According to harmonic transition-state theory on rev-vdW-DF2, HCOOH* → HCOO* + H* on EtCp-precovered Ir(111) (1.2 EtCp/nm²) (1.61 nm² cell) (remark: this method missed its lab check on clean surfaces' barriers) has a log10(k1/s⁻¹), forward step, T = 200 °C of 12.4, a log10(k1/s⁻¹), forward step, T = 300 °C of 12.4, a log10(k1/s⁻¹), forward step, T = 400 °C of 12.5 and a common logarithm of the rate constant of the back reaction in s⁻¹ per site, at 300 °C and unit coverages of 7.0.
At the harmonic transition-state theory on optB88-vdW//rev-vdW-DF2 level, the reaction SiBrCH3* → SiCH3* + Br* on Si-terminated ZrSi2(021) (axes c < a < b) (remark: the same calculation in rev-vdW-DF2 missed its lab check on barriers) shows a log10(k1/s⁻¹), forward step, T = 200 °C of 10.3, a log10(k1/s⁻¹), forward step, T = 300 °C of 10.7, a log10(k1/s⁻¹), forward step, T = 400 °C of 11.0 and a common logarithm of the rate constant of the back reaction in s⁻¹ per site, at 300 °C and unit coverages of 4.1.
According to harmonic transition-state theory on optB88-vdW//rev-vdW-DF2, the reaction SiH3N(CH3)2* → N(CH3)2* + SiH3* on Ni/Si-terminated NiSi(111) precovered with 1.9 dmap per nm² (1.54 nm² cell, dmap: 1-dimethylamino-2-propoxide) (remark: the same calculation in rev-vdW-DF2 missed its lab check on clean surfaces' barriers; an adsorbed state may be short-lived; the layer has a lower arrangement that the search missed; may be too fast, as any rise to the separated fragments isn't counted) has a log10(k1/s⁻¹), forward step, T = 200 °C of 8.9, a log10(k1/s⁻¹), forward step, T = 300 °C of 9.6 and a log10(k1/s⁻¹), forward step, T = 400 °C of 10.2.
According to harmonic transition-state theory on rev-vdW-DF2, the reaction Ru(acac)3* + H* → Ru(acac)2* + Hacac* on Al-terminated RuAl(100) precovered with 11.2 H per nm² (1.61 nm² cell, Hacac: acetylacetone (enol), acac: acetylacetonate) (remark: this method missed its lab check on clean surfaces' barriers; the barrier may be far too high, as the path may not begin at the reactant's lowest pose; a lower path, on which other bonds change too, may exist; only an estimate, as no saddle converged; may be too fast, as any rise to the separated fragments isn't counted) has a log10 of the forward rate constant in s⁻¹ at 200 °C, per site at unit coverages of -14.1, a log10 of the forward rate constant in s⁻¹ at 300 °C, per site at unit coverages of -9.4 and a log10 of the forward rate constant in s⁻¹ at 400 °C, per site at unit coverages of -6.0.
At the harmonic transition-state theory on optB88-vdW//rev-vdW-DF2 level, the reaction Ti(CH3)Cl3* + Si* → Ti(CH3)Cl2* + SiCl* on Si/Ti-terminated C54-TiSi2(131) (axes a < b < c) (remark: the same calculation in rev-vdW-DF2 missed its lab check on barriers; the barrier may be too low, as DFT didn't follow the whole path) shows a log10 of the forward rate constant in s⁻¹ at 200 °C, per site at unit coverages of 3.7, a log10 of the forward rate constant in s⁻¹ at 300 °C, per site at unit coverages of 5.5, a log10 of the forward rate constant in s⁻¹ at 400 °C, per site at unit coverages of 6.7 and a common logarithm of the rate constant of the back reaction in s⁻¹ per site, at 300 °C and unit coverages of 5.0.
According to harmonic transition-state theory on optB88-vdW//rev-vdW-DF2, the reaction CH3OH* → CH3* + OH* on Rh(111) precovered with 1.3 hfac per nm² (1.57 nm² cell, hfac: hexafluoroacetylacetonate) (remark: the same calculation in rev-vdW-DF2 missed its lab check on clean surfaces' barriers; the barrier may be too high, as the path starts above the reactants' lowest state) has a log10(k1/s⁻¹), forward step, T = 200 °C of -8.5, a log10(k1/s⁻¹), forward step, T = 300 °C of -4.6, a log10(k1/s⁻¹), forward step, T = 400 °C of -1.9, a common logarithm of the rate constant of the back reaction in s⁻¹ per site, at 300 °C and unit coverages of -4.5 and a log10 γ (reaction probability per gas-phase collision with the surface, no blocking by the layer, 300 °C) of -11.3.
At the harmonic transition-state theory on optB88-vdW//rev-vdW-DF2 level, the reaction RhCl(CO)2* → Rh(CO)2* + Cl* on Al/Rh-terminated RhAl(110) precovered with 5.9 Cl per nm² (1.01 nm² cell) (remark: the same calculation in rev-vdW-DF2 missed its lab check on clean surfaces' barriers; an adsorbed state may be short-lived; the saddle has no imaginary mode on a rigid slab; may be too fast, as any rise to the separated fragments isn't counted) shows a log10(k1/s⁻¹), forward step, T = 200 °C of 12.3, a log10(k1/s⁻¹), forward step, T = 300 °C of 12.3 and a log10(k1/s⁻¹), forward step, T = 400 °C of 12.3.
At the harmonic transition-state theory on rev-vdW-DF2 level, the SiH2N(CH3)2–H bond-breaking step SiH3N(CH3)2* → SiH2N(CH3)2* + H* on Si-terminated NiSi2(111) with 3.5 N(CH3)2 nm⁻² preadsorbed (1.15 nm² cell) (remark: this method missed its lab check on clean surfaces' barriers; may be too fast, as any rise to the separated fragments isn't counted) shows a log10(k1/s⁻¹), forward step, T = 200 °C of 2.5, a log10(k1/s⁻¹), forward step, T = 300 °C of 3.9, a log10(k1/s⁻¹), forward step, T = 400 °C of 4.9 and a log10 γ (reaction probability per gas-phase collision with the surface, no blocking by the layer, 300 °C) of -8.4.
At the harmonic transition-state theory on r2SCAN+rVV10//rev-vdW-DF2 level, the reaction N2H4* → 2 NH2* on Ru(0001) precovered with 1.9 (MeCp) per nm² (1.59 nm² cell) (remark: the same calculation in rev-vdW-DF2 missed its lab check on clean surfaces' barriers) shows a log10(k1/s⁻¹), forward step, T = 200 °C of 8.9, a log10(k1/s⁻¹), forward step, T = 300 °C of 9.5, a log10(k1/s⁻¹), forward step, T = 400 °C of 9.9 and a common logarithm of the rate constant of the back reaction in s⁻¹ per site, at 300 °C and unit coverages of -8.2.
According to harmonic transition-state theory on rev-vdW-DF2, NH2NH* dissociation into NH2* and NH* on Pt(111) (remark: this method missed its lab check on barriers) has a log10(k1/s⁻¹), forward step, T = 200 °C of 5.2, a log10(k1/s⁻¹), forward step, T = 300 °C of 6.8, a log10(k1/s⁻¹), forward step, T = 400 °C of 8.0 and a common logarithm of the rate constant of the back reaction in s⁻¹ per site, at 300 °C and unit coverages of -0.6.
At the harmonic transition-state theory on rev-vdW-DF2 level, ZrF(ad) → Zr(ad) + F(ad) on the Al-terminated D0₂₃ ZrAl3(110) slab (remark: this method missed its lab check on barriers) shows a log10(k1/s⁻¹), forward step, T = 200 °C of -2.9, a log10(k1/s⁻¹), forward step, T = 300 °C of -0.3, a log10(k1/s⁻¹), forward step, T = 400 °C of 1.6 and a common logarithm of the rate constant of the back reaction in s⁻¹ per site, at 300 °C and unit coverages of 6.6.
At the harmonic transition-state theory on RPBE//rev-vdW-DF2 level, the reaction Ni(dmap)* → Ni* + dmap* on Ni(111) (dmap: 1-dimethylamino-2-propoxide) (remark: no saddle, as the path falls straight to the products) shows a log10(k1/s⁻¹), forward step, T = 200 °C of -0.6, a log10(k1/s⁻¹), forward step, T = 300 °C of 1.5, a log10(k1/s⁻¹), forward step, T = 400 °C of 3.0 and a common logarithm of the rate constant of the back reaction in s⁻¹ per site, at 300 °C and unit coverages of 8.9.
At the harmonic transition-state theory on RPBE//rev-vdW-DF2 level, Co(CO)3(NO)(ads) → Co(CO)3(ads) + NO(ads) on CoSi2(111) (Si termination, Cl precoverage 8.1 nm⁻²) (1.12 nm² cell) (remark: the surface itself rearranges; only an estimate, as no saddle converged; may be too fast, as any rise to the separated fragments isn't counted; the reactant is unbound in this method, so this means little) shows a log10(k1/s⁻¹), forward step, T = 200 °C of -16.6, a log10(k1/s⁻¹), forward step, T = 300 °C of -11.3 and a log10(k1/s⁻¹), forward step, T = 400 °C of -7.6.
According to harmonic transition-state theory on r2SCAN+rVV10//rev-vdW-DF2, CH3N(CH)CH2* dissociation to CH3NCH2* + CH* on Ni2Al3(10-11)-Al (remark: the same calculation in rev-vdW-DF2 missed its lab check on barriers) has a log10(k1/s⁻¹), forward step, T = 200 °C of 2.1, a log10(k1/s⁻¹), forward step, T = 300 °C of 4.2, a log10(k1/s⁻¹), forward step, T = 400 °C of 5.6 and a common logarithm of the rate constant of the back reaction in s⁻¹ per site, at 300 °C and unit coverages of -10.6.
At the harmonic transition-state theory on RPBE//rev-vdW-DF2 level, the surface step [CH3][N]1[Si]2[N]([CH3])[C]12[CH3]* → cyclo[C(CH3)(NCH3)N(CH3)Si]* on Co(0001) (remark: further bonds break past the saddle) shows a log10(k1/s⁻¹), forward step, T = 200 °C of -6.9, a log10(k1/s⁻¹), forward step, T = 300 °C of -3.9 and a log10(k1/s⁻¹), forward step, T = 400 °C of -1.8.
At the harmonic transition-state theory on optB88-vdW//rev-vdW-DF2 level, the reaction CO* → C* + O* on Si-terminated tetragonal WSi2(112) precovered with 14.5 Si per nm² (1.24 nm² cell) (remark: the same calculation in rev-vdW-DF2 missed its lab check on clean surfaces' barriers; the surface itself rearranges; the search may have missed a lower arrangement of the layer) shows a log10(k1/s⁻¹), forward step, T = 200 °C of 10.5, a log10(k1/s⁻¹), forward step, T = 300 °C of 11.0, a log10(k1/s⁻¹), forward step, T = 400 °C of 11.3 and a log₁₀ of the surface reaction probability per collision from the gas phase at 300 °C of 0.0.
According to harmonic transition-state theory on optB88-vdW//rev-vdW-DF2, the surface dissociation step CO(ad) → C(ad) + O(ad) on Ti5Si3(0001), Si/Ti termination (remark: the same calculation in rev-vdW-DF2 missed its lab check on barriers; the program warned about an electronic state) has a log10(k1/s⁻¹), forward step, T = 200 °C of 3.9, a log10(k1/s⁻¹), forward step, T = 300 °C of 5.6, a log10(k1/s⁻¹), forward step, T = 400 °C of 6.7 and a log₁₀ of the surface reaction probability per collision from the gas phase at 300 °C of 0.0.
At the harmonic transition-state theory on r2SCAN+rVV10//rev-vdW-DF2 level, the reaction MoH2Cp2* + H* → MoH2(Cp)* + CpH* on Mo(111) (remark: the same calculation in rev-vdW-DF2 missed its lab check on barriers; an adsorbate's ring lies on the surface, and has nearly left its metal; the saddle is only one stage's, and another may be higher; the barrier may be far too high, as the path may not begin at the reactant's lowest pose; DFT didn't follow the whole path) shows a log10 of the forward rate constant in s⁻¹ at 200 °C, per site at unit coverages of -7.8, a log10 of the forward rate constant in s⁻¹ at 300 °C, per site at unit coverages of -4.1 and a log10 of the forward rate constant in s⁻¹ at 400 °C, per site at unit coverages of -1.5.
According to harmonic transition-state theory on RPBE//rev-vdW-DF2, the dissociation of adsorbed SiH3N(CH3)2 into adsorbed N(CH3)2 and SiH3 on the Si-terminated Mo3Si(110) surface precovered with 8.9 silicon atoms per nm² (1.35 nm² cell) (remark: may be too fast, as any rise to the separated fragments isn't counted; the reactant is unbound in this method, so this means little) has a log10(k1/s⁻¹), forward step, T = 200 °C of 11.5, a log10(k1/s⁻¹), forward step, T = 300 °C of 11.7 and a log10(k1/s⁻¹), forward step, T = 400 °C of 11.8.
At the harmonic transition-state theory on RPBE//rev-vdW-DF2 level, the SiHCl2–H bond-breaking step SiH2Cl2* → SiHCl2* + H* on Si-terminated NbSi2(10-12) with 3.9 N(CH3)2 nm⁻² preadsorbed (1.53 nm² cell) (remark: an adsorbed state may be short-lived; it may split as it lands; the surface itself rearranges; the layer rearranges into a higher form than its reference, and a lower one may exist; getting through the layer probably has a higher barrier; the reactant is unbound in this method, so this means little) shows a log10(k1/s⁻¹), forward step, T = 200 °C of 1.3, a log10(k1/s⁻¹), forward step, T = 300 °C of 3.0 and a log10(k1/s⁻¹), forward step, T = 400 °C of 4.3.
At the harmonic transition-state theory on RPBE//rev-vdW-DF2 level, the reaction Al(C2H5)3Cl* + Cu* → Al(C2H5)2Cl* + Cu(C2H5)* on Al/Cu-terminated η2-CuAl(001) (axes b < c < a) (remark: the saddle is only one stage's, and another may be higher; DFT didn't follow the whole path) shows a log10 of the forward rate constant in s⁻¹ at 200 °C, per site at unit coverages of 7.5, a log10 of the forward rate constant in s⁻¹ at 300 °C, per site at unit coverages of 8.5, a log10 of the forward rate constant in s⁻¹ at 400 °C, per site at unit coverages of 9.2 and a common logarithm of the rate constant of the back reaction in s⁻¹ per site, at 300 °C and unit coverages of 2.3.
According to harmonic transition-state theory on RPBE//rev-vdW-DF2, the surface reaction cyclo[CH(SiI2)CHCHCHCH]* → cyclo[CH(SiI)CHCHCHCH]* + I* over the Si-terminated (110) plane of Mo5Si3 (remark: only an estimate, as no saddle converged) has a log10(k1/s⁻¹), forward step, T = 200 °C of 11.1, a log10(k1/s⁻¹), forward step, T = 300 °C of 11.3 and a log10(k1/s⁻¹), forward step, T = 400 °C of 11.5.
At the harmonic transition-state theory on RPBE//rev-vdW-DF2 level, Hf(NH3)Cl* → Hf(NH2)Cl* + H* on Hf/N-terminated HfN(100) (remark: the barrier may be too low, as DFT didn't follow the whole path) shows a log10(k1/s⁻¹), forward step, T = 200 °C of 9.7, a log10(k1/s⁻¹), forward step, T = 300 °C of 10.2, a log10(k1/s⁻¹), forward step, T = 400 °C of 10.5 and a common logarithm of the rate constant of the back reaction in s⁻¹ per site, at 300 °C and unit coverages of -3.9.
According to harmonic transition-state theory on r2SCAN+rVV10//rev-vdW-DF2, the reaction TaBr5* → TaBr4* + Br* on Al-terminated Al3Ta(110) precovered with 17.2 H per nm² (1.4 nm² cell) (remark: the same calculation in rev-vdW-DF2 missed its lab check on clean surfaces' barriers; the surface itself rearranges; the layer rearranges into a higher form than its reference, and a lower one may exist; it may split as it lands; the saddle has no imaginary mode on a rigid slab; the search may have missed a lower arrangement of the layer; may include a further rebuilding of the surface; the saddle is mainly another motion than the bond's breaking; may be too fast, as any rise to the separated fragments isn't counted) has a log10(k1/s⁻¹), forward step, T = 200 °C of 10.7, a log10(k1/s⁻¹), forward step, T = 300 °C of 11.0 and a log10(k1/s⁻¹), forward step, T = 400 °C of 11.2.
At the harmonic transition-state theory on r2SCAN+rVV10//rev-vdW-DF2 level, the reaction Ni(CH2CHCH2)(Cp)* → Ni(CH2CHCH2)* + (Cp)* on Al-terminated NiAl(100) (remark: the same calculation in rev-vdW-DF2 missed its lab check on barriers) shows a log10(k1/s⁻¹), forward step, T = 200 °C of 10.4, a log10(k1/s⁻¹), forward step, T = 300 °C of 10.9, a log10(k1/s⁻¹), forward step, T = 400 °C of 11.2, a common logarithm of the rate constant of the back reaction in s⁻¹ per site, at 300 °C and unit coverages of 0.2 and a log₁₀ of the surface reaction probability per collision from the gas phase at 300 °C of 0.0.
At the harmonic transition-state theory on rev-vdW-DF2 level, the reaction AlI3* → AlI2* + I* on Al-terminated γ-TiAl(110) precovered with 3.7 CH3CH(CH3)O per nm² (1.37 nm² cell) (remark: this method missed its lab check on clean surfaces' barriers; the surface itself rearranges; the layer rearranges into a higher form than its reference, and a lower one may exist; it may split as it lands; the saddle has no imaginary mode on a rigid slab; the search may have missed a lower arrangement of the layer; the barrier may be too low, as DFT didn't follow the whole path; an earlier saddle may be higher; may be too fast, as any rise to the separated fragments isn't counted) shows a log10(k1/s⁻¹), forward step, T = 200 °C of 9.8, a log10(k1/s⁻¹), forward step, T = 300 °C of 10.2 and a log10(k1/s⁻¹), forward step, T = 400 °C of 10.6.
At the harmonic transition-state theory on r2SCAN+rVV10//rev-vdW-DF2 level, the reaction Mo(PF3)3* → Mo(PF3)2* + PF3* on Si-terminated hexagonal MoSi2(10-11) (remark: the same calculation in rev-vdW-DF2 missed its lab check on barriers) shows a log10(k1/s⁻¹), forward step, T = 200 °C of -5.7, a log10(k1/s⁻¹), forward step, T = 300 °C of -2.3, a log10(k1/s⁻¹), forward step, T = 400 °C of 0.1 and a common logarithm of the rate constant of the back reaction in s⁻¹ per site, at 300 °C and unit coverages of 0.3.
According to harmonic transition-state theory on RPBE//rev-vdW-DF2, the reaction Al(dmap)(CH3)* → Al(CH3)* + dmap* on Al/Cu-terminated θ-CuAl2(101) (dmap: 1-dimethylamino-2-propoxide) has a log10(k1/s⁻¹), forward step, T = 200 °C of 0.6, a log10(k1/s⁻¹), forward step, T = 300 °C of 2.9, a log10(k1/s⁻¹), forward step, T = 400 °C of 4.6 and a common logarithm of the rate constant of the back reaction in s⁻¹ per site, at 300 °C and unit coverages of 6.5.
At the harmonic transition-state theory on r2SCAN+rVV10//rev-vdW-DF2 level, the reaction NiCp(NO)* → Ni(NO)* + (Cp)* on Ni-terminated δ-Ni2Si(100) (axes b < a < c) precovered with 7.6 H per nm² (1.05 nm² cell) (remark: the same calculation in rev-vdW-DF2 missed its lab check on clean surfaces' barriers; the layer rearranges into a higher form than its reference, and a lower one may exist; the barrier may be too high, as the path starts above the reactants' lowest state; may be too fast, as any rise to the separated fragments isn't counted) shows a log10(k1/s⁻¹), forward step, T = 200 °C of -2.6, a log10(k1/s⁻¹), forward step, T = 300 °C of 0.1 and a log10(k1/s⁻¹), forward step, T = 400 °C of 2.0.
According to harmonic transition-state theory on rev-vdW-DF2, the reaction Al(C2H5)(EtCp)* → Al(EtCp)* + C2H5* on Al/Ir-terminated IrAl(110) (remark: this method missed its lab check on barriers; an adsorbate's ring lies on the surface, and has nearly left its metal; a much lower path may exist; no saddle was found on the path) has a log10(k1/s⁻¹), forward step, T = 200 °C of 2.5, a log10(k1/s⁻¹), forward step, T = 300 °C of 4.7 and a log10(k1/s⁻¹), forward step, T = 400 °C of 6.2.
According to harmonic transition-state theory on RPBE//rev-vdW-DF2, the reaction AlH3(N(CH3)3)* → AlH3* + N(CH3)3* on Al-terminated Al3Ti(110) precovered with 3.6 CH3CH(CH3)O per nm² (1.4 nm² cell) (remark: the layer rearranges into a higher form than its reference, and a lower one may exist; the barrier may be far too high, as the top wasn't joined to the reactant; no saddle, as the path falls straight to the products; may be too fast, as any rise to the separated fragments isn't counted; the reactant is unbound in this method, so this means little) has a log10(k1/s⁻¹), forward step, T = 200 °C of 11.8, a log10(k1/s⁻¹), forward step, T = 300 °C of 12.0 and a log10(k1/s⁻¹), forward step, T = 400 °C of 12.2.